DFT results

Q: What does r²SCAN+rVV10 give for SiBr$_{4}$ on clean Ru(0001) (associative (non-dissociative) adsorption at 0.99 nm⁻²) (remark: at best metastable, as a reacted form is lower in r2SCAN+rVV10)?
A: The shortest bond from adsorbate Br to surface Ru is 2.62 Å and the largest change in Br-Si bond length on adsorption is 0.089 Å.

Task: estimate the RPBE result for HBr adsorbate on a clean RuAl(110) substrate (associative (non-dissociative) adsorption at 1.00 nm⁻²) (remark: at best metastable, as a reacted form is lower in r2SCAN+rVV10).
Answer: shortest bond from adsorbate Br to surface Ru 2.74 Å